When a gain peak (mostly the antisymmetric C-H stretch of CH3 bonded to N; the higher in wavenumber of 2 such) in the infrared difference spectrum (after less before, reacting groups only, field normal to the surface, 20 cm-1 line width) of the step Al-O-H* + Hf(NMe2)4 → Al-O-Hf(NMe2)3* + HNMe2 (earlier: AlMe3 monomer binds at O-H and loses Me as CH4, then H2O replaces the grafted group's Me with OH, releasing CH4 (twice)) on α-cristobalite SiO2(101) with 4.9 single silanols per nm² (1.6 nm² cell) is calculated with r²SCAN+rVV10 (remark: such values missed their lab check in r2SCAN+rVV10; the product may have lower forms), the harmonic frequency ω is 3029 1/cm.